Computed values

When ScMn2 (space group P63/mmc) is calculated with PBEsol (remark: doubtful: it includes the strain energy of another functional's geometry), the formation energy is -0.2 eV per atom.